Simulation summary

GeIrS (space group P21/c, #14) (carriers: holes, per-atom: 0.02) was studied in DFT (r2SCAN), where its superconducting T_c at 0.02 holes/atom (r2SCAN) equals 0.0 K, its superconducting critical temperature T_c at a hole doping of 0.02 per atom (anisotropic theory, r2SCAN) equals 0.0 K, its r2SCAN electron-phonon coupling constant λ at a doping of 0.02 holes per atom equals 0.20 and its r2SCAN logarithmically averaged phonon energy ħω_log at a doping of 0.02 holes per atom equals 21.8 meV.